First-principles data

Formula  Space group  Method  Remark  Enthalpy of formation [eV per atom]  measured
cubic LiScIrP  F4̄3m  WC  -  -0.80  -
tetragonal Ir₃Rh  P4/mmm  HSE06  -  0.00  -
triclinic GePb₂Si₂C₄Sn  P1  LAK  doubtful: it includes the strain energy of another functional's geometry  0.74  -
tetragonal Nb₆Mn₄AgPd  I4/mmm  PBEsol  -  -0.07  -
tetragonal Pt₆InSi  P4/mmm  r2SCAN  -  -0.40  -
orthorhombic RuIr₃  Pmmm  HSE06  doubtful: it includes the strain energy of another functional's geometry  -0.02  -
Ca3Ag2Si  P4/mmm  HSE06  -  -0.27  -
orthorhombic Ca₃Mn₂O₅  Immm  HSE06  -  -2.41  -
tetragonal BaMgPd₂Zn  I4̄m2  PBEsol  -  -0.50  -
orthorhombic TiWSi₄  F222  HSE06  -  -0.45  -
orthorhombic La₂PdIrIn₄  Amm2  PBEsol  -  -0.64  -
orthorhombic HfMoB₂  Amm2  LDA  -  -0.78  -
orthorhombic AgCuAu₂  Pmm2  WC  doubtful: it includes the strain energy of another functional's geometry  0.00  -
BaCuSn  P63/mmc  MS-PBEl  doubtful: it includes the strain energy of another functional's geometry  -0.39  -
cubic ScNiSn  F4̄3m  HSE06  -  -0.68  -
orthorhombic RhPtZnCd  Pmmm  r2SCAN  -  -0.34  -
tetragonal GeSi₃O₈  P4̄  HSE06  -  -2.61  -
orthorhombic Ba₄In₅GaSi₂  Imm2  HSE06  -  -0.44  -
trigonal CaGaPO  P3m1  RPA@r²SCAN  -  -1.81  -
BeZn3S2Se2  R3m  r2SCAN  -  -0.93  -
rhombohedral ZnBi₂TiO₆  R3  SevenNet-0 (machine-learned potential)  -  -1.84  -
trigonal Sc₃Sb₂Te  P3̄m1  LDA  -  -1.16  -
CdZn6S7  R3m  r2SCAN  -  -0.96  -
rhombohedral In₂SeS  R3m  PBEsol  -  -0.46  -
tetragonal CsZnTlF₄  I4mm  PET-MAD-S 1.6 (machine-learned potential)  -  -2.56  -
cubic ScYAuAg  F4̄3m  PET-OMAD-S (machine-learned potential)  -  -0.57  -
orthorhombic YScPdPt  Amm2  rMS-RPBEl  doubtful: it includes the strain energy of another functional's geometry  -1.05  -
tetragonal NbVCu₂Ge₄  P4mm  LDA  doubtful: it includes the strain energy of another functional's geometry  -0.26  -
cubic TaIrSn  F4̄3m  PET-OMAD-S (machine-learned potential)  -  -0.49  -
orthorhombic AlH₃  Immm  rev-vdW-DF2  -  -0.03  AlH3 (R-3c): formation enthalpy = -12 kJ/mol (298 K, calorimetry)
cubic Ca₃MgO  Pm3̄m  AM05  -  -1.20  -
LuNi4In  F-43m  HSE06  -  -0.35  -